First-principles data

* CaPdO3 (Cmcm): DFT-HSE06 theoretical lowest direct bandgap 2.53 eV